PBEsol gives the CsCl-type NiAl Σ3 (111)[1-10] symmetric tilt boundary with Si replacing Ni (GB solute coverage = 1.76 atoms nm⁻²) (remark: not checked against measurements) a segregation energy relative to the equivalent site in bulk NiAl (negative if bound), most stable site of -1.22 eV.